Computed values

amorphous oxide of In and Zn in the atomic ratio 1:2, O atom (bonded to 3 In and 1 Zn; 3.79 Å from the defect) at an O vacancy (charge 0; the missing O was bonded to 3 In and 1 Zn; nearest metals In at 1.2 Å, Zn at 2.1 Å, In at 2.3 Å, In at 3.1 Å and In at 3.2 Å) by r²SCAN (remark: such values missed their lab check; a learned potential made the glass; the structure isn't a minimum in HSE06) → nuclear quadrupole coupling constant C_Q of ¹⁷O 4.95 MHz, quadrupole asymmetry parameter η 0.12
amorphous Ga-Zn oxide (Ga:Zn = 1:5), O atom (neighbours Zn at 1.92 Å (which has 4 O), Zn at 1.95 Å (4 O), Zn at 1.96 Å (4 O), Zn at 2.10 Å (3 O); 2.55 Å from the defect) at interstitial H (charge -1; as H on metal; nearest metals Zn at 1.7 Å, Zn at 2.0 Å, Zn at 2.2 Å, Zn at 3.0 Å and Ga at 3.2 Å) by HSE06 on r2SCAN geometries (remark: such values missed their lab check; a learned potential made the glass; usually not the lowest form at this charge) → nuclear quadrupole coupling constant C_Q of ¹⁷O -2.41 MHz, quadrupole asymmetry parameter η 0.87
amorphous InGaZnO4, O atom (bonded to 1 In and 2 Ga; to 1 In, 2 Ga and 1 Zn without the defect; 3.97 Å from the defect) at interstitial H (charge -1; as a hydroxyl; nearest metals Ga at 2.2 Å, Zn at 2.4 Å, Ga at 2.4 Å, In at 2.9 Å and Ga at 3.0 Å) by LAK on r2SCAN geometries (remark: such values missed their lab check; a learned potential made the glass; metals trap two of the electrons, and in HSE06 such forms are almost never as stable as charge +1; includes a lasting rearrangement of the glass) → nuclear quadrupole coupling constant C_Q of ¹⁷O 4.92 MHz
In-Ga-Zn oxide (amorphous, 3:1:1 metal atomic ratio), O atom (bonded to 3 In and 1 Zn; 2.93 Å from the defect) at an O vacancy holding two H (charge 0; as two H on metals; the missing O was bonded to 3 In and 1 Ga; nearest metals Ga at 1.8 Å, In at 2.3 Å, In at 2.7 Å, In at 2.7 Å and In at 3.4 Å) by HSE06 on r2SCAN geometries (remark: such values missed their lab check; a learned potential made the glass) → nuclear quadrupole coupling constant C_Q of ¹⁷O 2.01 MHz
In-Ga-Zn oxide (amorphous, 2:1:1 metal atomic ratio), O atom (bonded to 3 In and 1 Zn at 1.95 to 2.24 Å), undefected host, quenched structure no. 6 by HSE06 on r2SCAN geometries (remark: such values missed their lab check; a learned potential made the glass) → nuclear quadrupole coupling constant C_Q of ¹⁷O -1.89 MHz
amorphous Ga$_2$O$_3$ (a-Ga$_2$O$_3$), O atom (bonded to 4 Ga at 1.94 to 2.06 Å), undefected host, quenched structure no. 2 by r²SCAN (remark: such values missed their lab check; a learned potential made the glass) → nuclear quadrupole coupling constant C_Q of ¹⁷O -1.97 MHz, quadrupole asymmetry parameter η 0.81
In-Ga-Zn oxide (amorphous, 1:3:6 metal atomic ratio), O atom (bonded to 1 Ga and 2 Zn; 2.84 Å from the defect) at interstitial H (charge -1; as H on metal; nearest metals Zn at 1.6 Å, Ga at 2.4 Å, Zn at 2.8 Å, Zn at 2.9 Å and Zn at 3.0 Å) by r²SCAN (remark: such values missed their lab check; a learned potential made the glass; usually not the lowest form at this charge) → nuclear quadrupole coupling constant C_Q of ¹⁷O 4.71 MHz, quadrupole asymmetry parameter η 0.43
amorphous oxide of In and Zn in the atomic ratio 1:5, O atom (of a hydroxyl; neighbours Zn at 2.02 Å (which has 4 O), Zn at 2.04 Å (4 O), Zn at 2.20 Å (5 O); H at 0.972 Å; 0.97 Å from the defect) at interstitial H (charge +1; as a hydroxyl; nearest metals Zn at 2.4 Å, Zn at 2.4 Å, Zn at 2.6 Å, Zn at 2.7 Å and Zn at 2.7 Å) by HSE06 on r2SCAN geometries (remark: such values missed their lab check; a learned potential made the glass) → nuclear quadrupole coupling constant C_Q of ¹⁷O -6.41 MHz, quadrupole asymmetry parameter η 0.51
In-Ga-Zn oxide (amorphous, 4:1:1 metal atomic ratio), O atom (bonded to 3 In and 1 Zn; 2.72 Å from the defect) at interstitial H (charge +1; as a hydroxyl; nearest metals In at 2.7 Å, Ga at 2.7 Å, In at 2.7 Å, In at 2.8 Å and In at 2.9 Å) by LAK on r2SCAN geometries (remark: such values missed their lab check; a learned potential made the glass) → nuclear quadrupole coupling constant C_Q of ¹⁷O 1.05 MHz
amorphous In-Ga-Zn oxide (In:Ga:Zn = 4:2:3), O atom (bonded to 2 In and 2 Zn; 2.54 Å from the defect) at an O vacancy holding one H (charge -1; as H on metal; the missing O was bonded to 1 In, 1 Ga and 1 Zn; nearest metals Ga at 1.4 Å, In at 1.8 Å, Zn at 2.2 Å, In at 3.2 Å and Zn at 3.3 Å) by LAK on r2SCAN geometries (remark: such values missed their lab check; a learned potential made the glass; it may ionize in a larger cell; metals trap two of the electrons, and in HSE06 such forms are almost never as stable as charge +1) → nuclear quadrupole coupling constant C_Q of ¹⁷O 2.39 MHz
amorphous oxide of In and Zn in the atomic ratio 2:1, O atom (of a hydroxyl; neighbours Zn at 2.02 Å (which has 4 O), Zn at 2.13 Å (5 O), In at 2.24 Å (6 O); H at 0.982 Å; 0.98 Å from the defect) at interstitial H (charge +1; as a hydroxyl; nearest metals Zn at 2.3 Å, In at 2.6 Å, In at 2.6 Å, Zn at 2.6 Å and In at 2.9 Å) by r²SCAN (remark: such values missed their lab check; a learned potential made the glass) → nuclear quadrupole coupling constant C_Q of ¹⁷O -4.42 MHz, quadrupole asymmetry parameter η 0.35
In-Ga-Zn oxide (amorphous, 10:1:1 metal atomic ratio), O atom (bonded to 3 In and 1 Zn; 3.59 Å from the defect) at interstitial H (charge +1; as a hydroxyl; nearest metals In at 2.5 Å, In at 2.6 Å, Zn at 2.8 Å, In at 3.1 Å and Ga at 3.3 Å) by HSE06 on r2SCAN geometries (remark: such values missed their lab check; a learned potential made the glass) → nuclear quadrupole coupling constant C_Q of ¹⁷O 3.08 MHz